Calculated properties

DFT-PBEsol predicts that spinel CuRh2Se4 ((110) in-plane biaxial strain of +0.5%) (remark: doubtful: the average over energy may be far from the value at the Fermi level itself, and can even change the other way) has an electronic density of states near the Fermi level (within about 0.4 eV) of 0.439 states/eV per atom. DFT (LDA) predicts that TiVSi (R3m) has an electronic density of states near the Fermi level (within about 0.4 eV) of 0.959 states/eV per atom. r2SCAN+rVV10 predicts that MoReSe8W2 (Pmm2, #25) has an electronic density of states near the Fermi level (within about 0.4 eV) of 0.221 states/eV per atom. optB88-vdW gives S8Sn2TiZr (P2/m, #10) an electronic density of states near the Fermi level (within about 0.4 eV) of 0.169 states/eV per atom. PBE+D3(BJ) predicts that cupric oxide (CuO) (P63/mmc, #194) (remark: doubtful) has an electronic density of states near the Fermi level (within about 0.4 eV) of 0.940 states/eV per atom. DFT-PBEsol predicts that CoNiSi2W8 (P422, #89) has an electronic density of states near the Fermi level (within about 0.4 eV) of 0.559 states/eV per atom. DFT-PBEsol gives CNNb2 (Pm, #6) ((100) in-plane biaxial strain of -2%) an electronic density of states near the Fermi level (within about 0.4 eV) of 0.382 states/eV per atom, a strain energy per atom of 16.48 meV atom⁻¹ and an avg. in-plane stress (+ = tension) of -12.69 GPa. DFT-PBE gives GePdPt7Si7 (Pm, #6) ((001) in-plane biaxial strain of +3%) an electronic density of states near the Fermi level (within about 0.4 eV) of 0.252 states/eV per atom.